Simulation summary

compound  space group  case  functional  volume [Å³/atom]
Ag1 Sc4 Zr1  P4/mmm  +0.8% (001) biaxial strain  HSE06  24